First-principles data

At the BLYP level, the (001) surface of FeB-type TiSi (space group Pnma) (9.9 Å film) (remark: doubtful: it includes the strain energy of another functional's geometry) shows a specific surface energy of 1.91 J/m2.
At the DFT (PBE) level, a (001)-oriented surface of B20 NiSi (film 6.7 angstroms in thickness) (remark: doubtful: it includes the strain energy of another functional's geometry) shows a specific surface energy of 0.82 J/m2.
At the DFT-LDA level, a (112̄0)-oriented surface of Ga₃PAsSb (space group P3m1, No. 156) (film 4.1 angstroms in thickness) (remark: doubtful: it includes the strain energy of another functional's geometry) shows a specific surface energy of 0.59 J/m2.
According to DFT (PBEsol), a (100)-oriented surface of TaMo (space group Cmmm, No. 65) (film 8.0 angstroms in thickness) has a specific surface energy of 3.47 J/m2.
At the SevenNet-l3i5 (machine-learned potential) level, the (11-20) surface of CaCuP (space group P63/mmc) (8.1 Å film) shows a specific surface energy of 0.97 J/m2.
At the DFT-LDA level, the (11-20) surface of ZrMoN2 (space group P-6m2) (6.0 Å film) (remark: doubtful: it includes the strain energy of another functional's geometry) shows a specific surface energy of 2.20 J/m2.
According to r2SCAN meta-GGA, a (001)-oriented surface of ordered W₀.₆Mo₀.₄ (space group C2/m, No. 12) (film 5.0 angstroms in thickness) has a specific surface energy of 3.57 J/m2.
According to PBE+U, the (100) surface of ZnSiO3 (space group C2/m) (11.8 Å film) (remark: doubtful: it includes the strain energy of another functional's geometry) has a specific surface energy of 1.87 J/m2.
According to PET-OMat-S (machine-learned potential), a (010)-oriented surface of TiMoSi₂ (space group P6̄m2, No. 187) (film 8.8 angstroms in thickness) has a specific surface energy of 1.87 J/m2.
According to PET-OMat-S (machine-learned potential), a (101̄0)-oriented surface of CoAg (space group R3̄m, No. 166) (film 6.3 angstroms in thickness) has a specific surface energy of 0.95 J/m2.
At the DFT-LDA level, a (112̄0)-oriented surface of MgAl₂Si₂ (space group P3̄m1, No. 164) (film 6.1 angstroms in thickness) (remark: doubtful: it includes the strain energy of another functional's geometry) shows a specific surface energy of 1.08 J/m2.
At the DFT (PBE) level, the (010) surface of Sc2Nb2AuAg (space group Cm) (9.1 Å film) shows a specific surface energy of 1.49 J/m2.
According to DFT (PBEsol), a (010)-oriented surface of SnIn (space group C2/m, No. 12) (film 10.1 angstroms in thickness) has a specific surface energy of 0.49 J/m2.
According to WC, a (100)-oriented surface of Sr₂TiSnO₆ (space group I4/m, No. 87) (film 11.3 angstroms in thickness) (remark: doubtful: it includes the strain energy of another functional's geometry) has a specific surface energy of 1.17 J/m2.
At the SevenNet-l3i5 (machine-learned potential) level, a (100)-oriented surface of PdNiSi₂ (space group Pmn2₁, No. 31) (film 8.5 angstroms in thickness) shows a specific surface energy of 1.43 J/m2.
According to DFT (PBE), a (010)-oriented surface of TaNbO₅ (space group Cm, No. 8) (film 7.7 angstroms in thickness) (remark: doubtful: it includes the strain energy of another functional's geometry) has a specific surface energy of 0.53 J/m2.
At the PET-MAD-S 1.6+D3(BJ) (machine-learned potential) level, a (112̄0)-oriented surface of ordered Cd₀.₄Zn₀.₆S (space group R3m, No. 160) (film 7.8 angstroms in thickness) shows a specific surface energy of 0.56 J/m2.
According to DFT (PBE), a (112̄0)-oriented surface of PbCdSTe (space group R3m, No. 160) (film 4.3 angstroms in thickness) has a specific surface energy of 0.08 J/m2.
At the EAM (force field) level, the (010) surface of TiMoCu2 (space group Pmn21) (9.6 Å film) shows a specific surface energy of 1.35 J/m2.
At the DFT (PBEsol) level, the (11-20) surface of InGaPAs (space group P3m1) (4.1 Å film) shows a specific surface energy of 0.45 J/m2.
According to DFT (PBE), a (101)-oriented surface of RbFe₂As₂ (space group I4/mmm, No. 139) (film 7.2 angstroms in thickness) (remark: doubtful: it includes the strain energy of another functional's geometry) has a specific surface energy of 0.77 J/m2.
According to DFT (PBE), the (010) surface of Ga (space group Cmce) (11.6 Å film) has a specific surface energy of 0.80 J/m2. When Ga (Cmce) is measured, the mean surface energy is 0.77 J/m² (293 K).
According to DFT (PBEsol), a (010)-oriented surface of InGa₂P₂As (space group Imm2, No. 44) (film 4.0 angstroms in thickness) has a specific surface energy of 0.59 J/m2.
At the DFT (PBE) level, a (010)-oriented surface of Na₂Au₂PbGe (space group Cm, No. 8) (film 4.6 angstroms in thickness) shows a specific surface energy of 0.37 J/m2.